DFT results

crystal & space group & method & average volume per atom [Å³ per atom] \\
\hline
CGaV2 & R3m, rhombohedral & PBEsol & 11.7 \\